First-principles data

monoclinic Pb2ZnO2Cl2 in C2/m, monoclinic | DFT (LDA) | hole effective mass m_h* harmonically averaged over directions: 0.988 m_e
rhombohedral Ga5Al2As4P3 in R3m, rhombohedral | PET-OMAD-S (machine-learned potential) (remark: without LO-TO splitting) | ω_max(Γ): 430 cm^-1
orthorhombic Nb2WIrO8 in Imm2, orthorhombic | PET-OMat-S (machine-learned potential) | volume: 12 Å^3/atom
dry ice (CO2), at a pressure of 1 GPa | DFT-PBEsol | hole effective mass m_h* harmonically averaged over directions: 4.537 m_e
trigonal MnFe2Co4Ni2 in P3m1, trigonal | DFT-PBEsol (remark: doubtful) | net magnetic moment μ: 1.1 μB/atom
trigonal MgIn2S3 in P-3m1, trigonal | DFT-r2SCAN | volume: 21 Å^3/atom
Pt3TeSSe4 in P3m1 | r²SCAN+D3(BJ) | volume: 21 Å^3/atom
NaLi2Rh3S6 in R-3, +0.8% uniaxial strain along [0001] | GLLB-SC | effective mass of electrons: 0.61 m_e